formula, case, theory, remark, energy of the adsorbed products relative to the separated reactants [eV]
"Mo (110), bare", "reaction MoOCl4 → MoOCl3* + Cl* at a full inhibitor layer of acetylacetone (enol) (bound by Hacac → C5H7O2* + ½ H2; 3.3 per nm²), 1.54 nm² supercell", rev-vdW-DF2//r2SCAN+rVV10, "not checked against measurements; a product has no bond to the surface, and might desorb", -1.33